Computed values

Task: estimate the HLE16 result for SnC<sub>2</sub>N<sub>2</sub>Te<sub>2</sub> (space group P-1, no. 2) (remark: doubtful).
Answer: electron effective mass 1.42 m₀